Hf1 La2 Mg1 O6 in R-3
functional: HSE06
remark: doubtful: two programs disagree under PBEsol
mean electron mass: 1.51 m_e

Bi2WO6 in Aea2, +1% biaxial strain in the (100) plane
functional: PBEsol
remark: doubtful
mean electron mass: 1.88 m_e

Na2MgZrSeS3 in Pm
functional: LDA
mean electron mass: 0.45 m_e

Li2SrSe2 in P-3m1
functional: r²SCAN
mean electron mass: 0.62 m_e

NaC9H7O7 in P-1, -1% uniaxial strain along [001]
functional: LDA
remark: doubtful
mean electron mass: 9.04 m_e

Cd2 Hg1 Mg1 S4 in P3m1
functional: PBEsol
mean electron mass: 0.11 m_e

Hg3 Te7 Zn4 in Cm
functional: PBEsol
remark: doubtful: the gap is so narrow that the bands may be inverted
mean electron mass: 0.02 m_e

Ca1 Cl6 Li2 Pb1 in R3, -1.5% uniaxial strain along [0001]
functional: HSE06
mean electron mass: 1.05 m_e

Ca2ZrSnS6 in P21/c
functional: PBEsol
mean electron mass: 0.49 m_e

C6H21AlN3P in Cc
functional: LDA
mean electron mass: 4.87 m_e

monoclinic benzene (C6H6) in P21/c, +3% biaxial strain in the (001) plane, other dimensions held
functional: r²SCAN+D3(BJ)
mean electron mass: 1.51 m_e

H8 N2 S2 Si4 in C2/c, -2% biaxial strain in the (100) plane
functional: r²SCAN+rVV10
mean electron mass: 1.46 m_e

Br3 Cl1 Ge1 Tl2 in Immm
functional: PBEsol
mean electron mass: 0.14 m_e

O6 Pd1 Pt1 Se2 in P-1, -1% uniaxial strain along [001]
functional: r²SCAN+rVV10
mean electron mass: 1.50 m_e

Li1 Nb1 Pb1 Ru1 in F-43m
functional: GAM
mean electron mass: 0.51 m_e

alpha-PbO2-type magnesium hydride, -0.8% uniaxial strain along [010]
functional: r²SCAN
mean electron mass: 0.53 m_e

Hf3SnO8 in Cmmm
functional: PBEsol
mean electron mass: 0.66 m_e

Ga2 Mg1 N4 Sn1 in Pmm2
functional: AK13
mean electron mass: 0.20 m_e

Br2 Cl4 Rb2 S1 in I4/mmm
functional: PBEsol
mean electron mass: 0.44 m_e

Al8 As4 Ga1 In1 P6 in Pm
functional: PBEsol
remark: doubtful
mean electron mass: 0.34 m_e

C14H14Cl2N2O4Pt in C2/c
functional: HSE06+D3
mean electron mass: 3.59 m_e

C1 Ge1 Si1 Sn1 in I212121, -1% uniaxial strain along [010]
functional: HSE06
mean electron mass: 0.30 m_e

Br9 C7 N1 in Fdd2
functional: r²SCAN+D4
remark: doubtful
mean electron mass: 3.61 m_e

Bi1 K1 O6 Zr2 in R3
functional: LDA+U
mean electron mass: 0.58 m_e